(0 0 1) Sr₃Pd₂Sb₄ surface (C2/m), Sb termination above Sr | r2SCAN+rVV10 | mean in-plane tensile surface stress 0.8 N/m